Computed values

insertion reaction InCl$_{3}$ + SiH$_{2}$ → In(SiH$_{2}$Cl)Cl$_{2}$ in the gas phase by ωB97X-D3(BJ) => internuclear distance R(In-Cl) of the ruptured bond in the reaction product 3.72 Å, BO_Mayer(In–Cl) of the broken bond in the product 0.03, length of the newly formed In–Si bond in the product 2.53 Å, In–Si Mayer bond order in the product (new bond) 0.91, length of the newly formed Si–Cl bond in the product 2.05 Å, Si–Cl Mayer bond order in the product (new bond) 1.15
initial complex of InCl$_{3}$ with Al(C$_{2}$H$_{5}$)$_{3}$ on the gas-phase ligand-exchange pathway to In(C$_{2}$H$_{5}$)Cl$_{2}$ + Al(C$_{2}$H$_{5}$)$_{2}$Cl, singlet by ωB97X-D3(BJ) => r_In–Cl (bond cleaved in the reaction) 2.35 Å, In–Cl Mayer BO (bond cleaved in the reaction) 0.78, r_Al–C (bond cleaved in the reaction) 1.99 Å, Al–C Mayer BO (bond cleaved in the reaction) 0.95, In–C distance (bond formed in the reaction) 3.60 Å, In-C Mayer bond order (bond formed by the reaction) 0.00